| formula | system | functional | remark | result |
|---|---|---|---|---|
| pristine β-Si3N4(0001) | surface Si atom (bonded to 3 N, and to Cl of the adsorbate; 0.3 Å below the adsorbate-free surface's top heavy atom; one of 3 alike) beside reacted Si2Cl6 (split into Cl4Si2 (on N and Si) and 2 × Cl (on Si)), coverage 0.67 × 10¹⁴ cm⁻² | HSE06 ΔSCF on r2SCAN+rVV10 geometries | its lab check passed, but had no case like this; the surface is metastable, as it has a lower form; other products may be lower | core-level Si 2p3/2 binding energy (from the vacuum level of the adsorbate-free surface, calibrated to one measured line) 107.08 eV; core-level Si 2p3/2 binding-energy shift (relative to the substrate's own line) 0.27 eV |
| (111) facet of Y2O3 in the bixbyite structure, hydroxylated to 3.1 bridging OH per nm² | Si atom (in SiH3; bonded to 3 H, and to O of the surface) of the adsorbed product of the step O-H* + SiH3(NiPr2) → O-SiH3* + HNiPr2, coverage 0.52 × 10¹⁴ cm⁻² | r2SCAN ΔSCF on r2SCAN+rVV10 geometries | its lab check passed, but had no case like this; the product may have lower forms | core-level Si 2p3/2 binding energy (from the vacuum level of the adsorbate-free surface, calibrated to one measured line) 105.59 eV |